We ran DFT (PBE) on tetragonal molybdenum disilicide and found that its ΔH_f is -0.5 eV atom⁻¹. In experiments on it, the formation enthalpy is -131.8 kJ/mol (tetragonal, 298 K).

When BaGa₂H₂ in P3̄m1, #164 is calculated with r2SCAN+rVV10, the ΔH_f is -0.6 eV atom⁻¹.

When half-Heusler BiCoHf is calculated with r2SCAN meta-GGA, the ΔH_f is -0.3 eV atom⁻¹.

When Be₁₄Hf₂Ni₃ in R3̄m, #166 is calculated with r2SCAN meta-GGA, the ΔH_f is -0.3 eV atom⁻¹.

When AgNaS in Fddd, #70 is calculated with DFT (PBE), the ΔH_f is -0.6 eV atom⁻¹.

We ran r2SCAN+rVV10 on LaPSe₃Th in P2₁/m, #11 and found that its ΔH_f is -1.9 eV atom⁻¹.

We ran r2SCAN meta-GGA on HNZr in R3̄m, #166 and found that its ΔH_f is -1.2 eV atom⁻¹.

We ran r2SCAN+U on Bi₂CoFeO₆ in Cm, #8 and found that its ΔH_f is -1.4 eV atom⁻¹.

We ran r2SCAN+rVV10 on Bi₂ClRhS₄ in C2/m, #12 and found that its ΔH_f is -0.6 eV atom⁻¹.

We ran r2SCAN meta-GGA on LuZn₂ in Imma, #74 and found that its ΔH_f is -0.4 eV atom⁻¹.

When Eu5Nb4MoO20 in C2/c is calculated with r2SCAN meta-GGA, the ΔH_f is -3.1 eV atom⁻¹.

When Ga₄W in Im3̄m, #229 is calculated with r2SCAN meta-GGA, the ΔH_f is -0.1 eV atom⁻¹.

When CdCl₃Na in R3̄, #148 (no spin) is calculated with r2SCAN+rVV10, the ΔH_f is -1.7 eV atom⁻¹.

When MgMnGe in P4/nmm is calculated with DFT (PBE), the ΔH_f is -0.2 eV atom⁻¹.

We ran r2SCAN meta-GGA on Cu₃Li₅S₄ in P4̄3m, #215 and found that its ΔH_f is -1.0 eV atom⁻¹.

We ran DFT (PBE) on CeReSi in P4/nmm, #129 and found that its ΔH_f is -0.4 eV atom⁻¹.

We ran r2SCAN meta-GGA on boron phosphide in P6̄m2, #187 and found that its ΔH_f is -0.1 eV atom⁻¹. When BP (phase not stated) is measured, the formation enthalpy is -27.6 kcal/mol, or -0.598 eV/atom (298 K, crystalline, fluorine bomb calorimetry).

We ran HSEsol on tetragonal CsAuBr3 perovskite in I4/mmm and found that its ΔH_f is -1.0 eV atom⁻¹.

When RbAgScF6 in I-4m2 is calculated with r2SCAN+rVV10, the ΔH_f is -3.0 eV atom⁻¹.

We ran DFT (PBE) on BaSn(SO4)2 in C2 and found that its ΔH_f is -1.8 eV atom⁻¹.

We ran r2SCAN meta-GGA on Li4Ca(BO3)2 in Pnnm and found that its ΔH_f is -2.6 eV atom⁻¹.

When Ag₂FeO₃ in C2/m, #12 is calculated with PBE+U, the ΔH_f is -0.8 eV atom⁻¹.

When AsCaIr in Pmc2₁, #26 is calculated with r2SCAN meta-GGA, the ΔH_f is -0.9 eV atom⁻¹.

We ran r2SCAN meta-GGA on Cs₃F₅Li₂ in I2₁3, #199 and found that its ΔH_f is -2.9 eV atom⁻¹.

We ran r2SCAN meta-GGA on RhSi₃Y₅ in P6₃/mcm, #193 and found that its ΔH_f is -0.7 eV atom⁻¹.

When NiSiTh in P6₃/mmc, #194 (no spin) is calculated with r2SCAN meta-GGA, the ΔH_f is -0.8 eV atom⁻¹.

When AlPd₈ in I4/mmm, #139 is calculated with DFT (PBE), the ΔH_f is -0.3 eV atom⁻¹.

We ran HSE06 hybrid DFT on strontium tantalum oxynitride in P1̄, #2 and found that its ΔH_f is -2.4 eV atom⁻¹.

When C₂LaNaO₆ in Pmc2₁, #26 is calculated with DFT (PBE), the ΔH_f is -2.1 eV atom⁻¹.

When Cu₂Gd₃O₆Rb in R3̄m, #166 is calculated with DFT (PBE), the ΔH_f is -2.4 eV atom⁻¹.

We ran r2SCAN+rVV10 on TlOCl in P4/nmm and found that its ΔH_f is -0.8 eV atom⁻¹.

We ran r2SCAN meta-GGA on BLiO₈W₂ in Pnn2, #34 and found that its ΔH_f is -2.4 eV atom⁻¹.